Calculated properties

LaGa3Al (I4mm) by r²SCAN => shear modulus 23.2 GPa, Young's modulus 62.8 GPa, Poisson ratio 0.35, density 6.01 g/cm³, hydrostatic bulk modulus 71.4 GPa, universal anisotropy index 8.0